{"formula": "lanthanum oxytelluride", "sg": "I4/mmm", "xc": "BEEF-vdW", "calculated least direct gap [eV]": 2.14, "calculated band gap with spin-orbit coupling [eV]": 1.88}
{"formula": "CaAcAlHfO6", "sg": "Pc", "xc": "HSE06", "calculated least direct gap [eV]": 6.59}